compound	case	functional	remark	log10(A/s⁻¹) at 25 °C (ZPE term included in A)	lg k at 400 °C (rate constant k in s⁻¹, reactant molecule already beside the bond)	log10 of the reaction rate per bond in s⁻¹ at 400 °C, in equilibrium with the gas at 1 bar	log10(A/s⁻¹) at 400 °C (ZPE term included in A)	lg k at 900 °C (rate constant k in s⁻¹, reactant molecule already beside the bond)	log10 of the reaction rate per bond in s⁻¹ at 900 °C, in equilibrium with the gas at 1 bar
porous carbon-doped oxide (SiCOH) with a methyl-to-silicon ratio of 2:3 (Si27C18O45H54 supercell)	reaction Si-CH3 + HBr → Si-Br + CH4 of one molecule with one Si-CH3 bond, at one 1.84 Å bond picked for a low transition state, with the attacked Si bonded to 3 O and 1 C, and the leaving C to 3 H and 1 Si at angles of 111°, 111° and 111° to the bond	transition-state theory on r2SCAN+rVV10	not checked against measurements; the glass is a bond-switching model; no tunnelling or back reaction	11.7	-0.5	-4.7	12.1	5.0	-0.2